With HISS, we obtain for Hf4AsPTe4 [C2/m] (remark: doubtful: it includes the strain energy of another functional's geometry) a ΔH_mix relative to Hf2PTe2 (R-3m) and Hf2AsTe2 (R-3m) of 1.142 meV per atom.